Simulation summary

crystal  case  theory  remark  C 1s core-level binding energy minus that of C bonded to 3 H and one Si in SiMe2(NMe2)2(g) [eV]
a-SiO₂ functionalized with OH at 4.1 groups/nm²  C atom (in C2H6Si; bonded to 3 H and Si; one of 2 alike) of the adsorbed product of the step O-H* + O-SiMe2(NMe2)* → (O)2SiMe2* + HNMe2 (earlier: SiMe2(NMe2)2 binds at O-H and loses NMe2 as HNMe2), surface coverage 0.69 nm⁻²  HSE06 ΔSCF on r²SCAN+rVV10 geometries  not checked against measurements; one small patch, and a learned potential made the glass; the surface is metastable, as it has a lower form; the product may have lower forms  0.55